First-principles data

When CoPtNi₂Si₅ (#156) is calculated with HSE, the DOS near EF (about ±0.2 eV) is 0.279 states/eV per atom.
We ran r²SCAN on ZrPd₃ (#221) (fixed YPd₃ cell) and found that its DOS near EF (about ±0.2 eV) is 0.555 states/eV per atom, its mean carrier speed at the Fermi energy is 2.146 10⁵ m/s, its Poisson's ratio from the Hill-averaged bulk and shear moduli is 0.294, its polycrystalline longitudinal sound velocity is 4.620 km/s, its transverse elastic wave velocity in the polycrystal is 2.495 km/s and its θD^el is 321.0 K.